Simulation summary

amorphous InGaZnO4 with a low mass density of 4.75 g cm⁻³, In atom (neighbours O at 2.06, 2.06, 2.10, 2.16 and 2.35 Å; nearest metal Ga at 3.17 Å; 6.18 Å from the defect) at an O vacancy (charge +1; the missing O was bonded to 1 In, 1 Ga and 2 Zn; nearest metals Ga at 2.0 Å, In at 2.1 Å, Zn at 2.7 Å, Zn at 2.8 Å and In at 3.3 Å) / HSE06 on r²SCAN geometries (remark: a learned potential made the glass; this form is never the stable one in HSE06) / site-projected s spin magnetisation (PAW sphere) 0.003 electrons / p-projected spin density integrated over the atomic PAW sphere 0.002 electrons / d-orbital spin population in the atom's PAW sphere 0.001 electrons
amorphous In-Ga-Zn oxide (In:Ga:Zn = 5:1:3), O atom (neighbours Ga at 1.82 Å (which has 3 O), Ga at 1.83 Å (4 O), Zn at 2.08 Å (5 O); 3.19 Å from the defect) at an O vacancy holding one H (charge 0; as H on metal; the missing O was bonded to 1 Ga and 2 Zn; nearest metals Zn at 1.6 Å, Zn at 2.0 Å, Ga at 2.3 Å, In at 3.1 Å and Ga at 3.4 Å) / DFT-r2SCAN (remark: a learned potential made the glass; it may ionize in a larger cell; this form is never the stable one in HSE06) / site-projected s spin magnetisation (PAW sphere) 0.006 electrons / p-projected spin density integrated over the atomic PAW sphere 0.041 electrons
non-crystalline Ga-Zn oxide of metal composition Ga:Zn = 1:5, Zn atom (neighbours O at 1.89, 1.96 and 2.09 Å; H at 1.69 Å; nearest metal Zn at 2.71 Å; 1.69 Å from the defect) at an O vacancy holding one H (charge 0; as H on metal; the missing O was bonded to 1 Ga and 2 Zn; nearest metals Ga at 1.8 Å, Zn at 1.9 Å, Zn at 1.9 Å, Zn at 3.2 Å and Zn at 3.3 Å) / HSE06 on r²SCAN geometries (remark: a learned potential made the glass; it may ionize in a larger cell; this form is never the stable one in HSE06) / site-projected s spin magnetisation (PAW sphere) 0.002 electrons / p-projected spin density integrated over the atomic PAW sphere 0.007 electrons / d-orbital spin population in the atom's PAW sphere 0.008 electrons
amorphous In-Ga-Zn-O (In:Ga:Zn = 2:1:1), In atom (neighbours O at 2.12, 2.15, 2.19, 2.21 and 2.38 Å; nearest metal In at 3.13 Å; 2.16 Å from the defect) at an O vacancy holding one H (charge 0; as H on metal; the missing O was bonded to 2 In and 1 Ga; nearest metals In at 1.7 Å, Ga at 2.0 Å, In at 2.2 Å, Zn at 3.8 Å and In at 3.9 Å) / DFT-r2SCAN (remark: a learned potential made the glass; it may ionize in a larger cell; this form is never the stable one in HSE06) / site-projected s spin magnetisation (PAW sphere) 0.063 electrons / p-projected spin density integrated over the atomic PAW sphere 0.045 electrons / d-orbital spin population in the atom's PAW sphere 0.009 electrons